Simulation summary

GaAs (F-43m, #216), substitutional Ti on the Ga site at the As-core 30° Shockley partial, Burgers vector 1/6⟨112⟩, line along ⟨110⟩, glide plane (111), core structure: glide set, with its core atoms paired along the line, one defect per 16.0 Å of line
functional: DFT-r2SCAN
Ti nearest-neighbour distance at the dislocation core (q = -2): 2.54 Å
net atomic charge of Ti at the dislocation core from Löwdin population analysis, charge state -2: 0.91 e
Hirshfeld magnetic moment of Ti at the dislocation core in charge state -2: 0.86 μB
distance of the lowest-energy site from the dislocation core centre, charge state -2: 1.9 Å
excess Voronoi cell volume in the defect-free core at its preferred segregation site (charge state -2): 8.0 %

GaN (P63mc), Ti on Ga's site at the perfect basal screw dislocation, Burgers vector 1/3⟨11-20⟩, line along ⟨11-20⟩, core structure: shuffle set, in the middle of a six-membered ring, one defect per 12.7 Å of line
functional: DFT-r2SCAN
Ti nearest-neighbour distance at the dislocation core (q = +1): 1.85 Å
net atomic charge of Ti at the dislocation core from Löwdin population analysis, charge state +1: 1.30 e
distance of the lowest-energy site from the dislocation core centre, charge state +1: 1.9 Å
excess Voronoi cell volume in the defect-free core at its preferred segregation site (charge state +1): 2.1 %

an extra Ti atom in hydrogenated amorphous silicon carbonitride (SiCN:H) with 21% H, charge +4, mean over cells' lowest sites
functional: DFT-r2SCAN
remark: this method missed its lab check; the glass is a bond-switching model; the guest binds to a flaw of the glass in some cells
nearest-neighbor distance of Ti: 1.75 Å